Calculated properties

Within DFT (LDA), Mo substituting for Au in purple plague (AuAl2) (Fm-3m) (25% Mo) is found to have a density of states within about 0.4 eV of the Fermi level of 0.438 states/eV per atom.